[r2SCAN+rVV10] FeIrAl (space group C2/m): formation energy = -0.56 eV/atom
[r2SCAN] Mn3InAl5 (space group P4/nmm): formation energy = -0.17 eV/atom
[r2SCAN] Sr2CoSe4 (space group No. 7): formation energy = -1.43 eV/atom
[r2SCAN] TaCoSi2 (space group Pbam): formation energy = -0.52 eV/atom
[r2SCAN] Li6O2(O2) (space group P2/m): formation energy = -1.78 eV/atom
[r2SCAN+U] norbergite-type Fe3BO6: formation energy = -1.95 eV/atom
[r2SCAN+rVV10] InSiPS2 (space group No. 11): formation energy = -0.41 eV/atom
[r2SCAN+rVV10] AlTiNS2 (space group No. 6): formation energy = -1.50 eV/atom
[r2SCAN] Ti3RuGa2Ge3 (space group No. 4): formation energy = -0.40 eV/atom
[r2SCAN] Mn2WN3 (space group Cm): formation energy = -0.55 eV/atom
[r2SCAN] CaCSbF (space group No. 12): formation energy = -1.62 eV/atom
[HSE06] PbFe4O7 (space group No. 11): formation energy = -1.61 eV/atom
[r2SCAN] Hf2Ga2N (space group No. 129): formation energy = -0.68 eV/atom
[r2SCAN] SrRu4O12 (space group No. 204): formation energy = -1.15 eV/atom
[r2SCAN+rVV10] RhZrTe4 (space group No. 164): formation energy = -0.74 eV/atom
[r2SCAN] BaGa5Si3 (space group No. 12): formation energy = -0.23 eV/atom